formula, space group, theory, real part of the dielectric constant at a wavelength of 633 nm, Im(ε) at 633 nm
Pt2TbSi, Pnma, r²SCAN, 6.7, 21
Au2IrY3, P4/mmm, r²SCAN, -2.9, 7.1
Rh2CuInB, P4/mmm, r²SCAN, 5.4, 13
Bi2Ga3In8, C2/m, r²SCAN, -33, 25